Q: What does r2SCAN give for Hg substituting for Cd in MgCd3Zn2O6 (R3) (1 in 12)?
A: The calculated width of the largest electronic gap close to EF is 0.650 eV and the calculated ε(lowest unoccupied) − ε(highest occupied) is 0.650 eV.

Q: What does HISS give for the (1 0 0) Lu2Au2In surface (P4/mbm) (7.7 Å thick layer)?
A: The E_vac − EF is 3.75 eV.

Q: What does PET-MAD-S 1.6 (machine-learned potential) give for the (1 0 0) CaMgAuAl surface (C2/m) (10.3 Å thick layer)?
A: The E_surf is 0.76 J/m2.

Task: estimate the OFR2 result for AgC4N3 (Cm).
Answer: calculated width of the largest electronic gap close to EF 3.372 eV and calculated ε(lowest unoccupied) − ε(highest occupied) 3.372 eV

Q: What does GAM give for O-site N (site 1 of 3) in YCrO4F (C2/m) (1-in-16 replacement)?
A: The total spin magnetic moment of the cell is 1 μ_B and the maximum local spin moment is 0.603 μ_B.

Q: What does optB86b-vdW give for the (10-10) Pb3Sn3S2Se4 surface (P-3m1) (10.9 Å thick layer)?
A: The calculated min. direct gap is 0.510 eV.

Q: What does WC give for HfZrSe2H4 (Pm)?
A: The V/N is 11.9 Å^3/atom.

Task: estimate the r2SCAN+SOC result for a neutral W-site vacancy in NbWO4 (I41md) (periodic cell with 36 atoms).
Answer: D(E) averaged from about 0.4 eV below to about 0.4 eV above EF 0.271 states/eV per atom

Q: What does PBEsol give for a slab model of the (10-10) surface of Ba2TiMnSe6 (around 12 Å in thickness) (remark: not the ground state)?
A: The D(E) averaged from about 0.2 eV below to about 0.2 eV above EF is 0.303 states/eV per atom, the spin polarization near the Fermi level is -5.15 % and the maximum local spin moment is 2.681 μ_B.

Q: What does PET-MAD-S 1.6 (machine-learned potential) give for SrRh2Zn (R-3m)?
A: The min. optical phonon freq. at Γ (imag. as negative) is 61.50 cm^-1.

Q: What does HSEsol give for MoPt3 (P4/mmm)?
A: The D(E) averaged from about 0.4 eV below to about 0.4 eV above EF is 0.581 states/eV per atom.

Task: estimate the TM result for S substituting for O (3-fold site) in AgPd2AuO4 (P2/m) (1 in 12) (remark: doubtful: it includes the strain energy of another functional's geometry).
Answer: substitutional energy 0.66 eV